Simulation summary

Crystal & Space group & Functional & Bulk modulus K [GPa] \\
\hline
Co2Ni8Zn & C2/m, no. 12 & DFT-PBEsol & 220 \\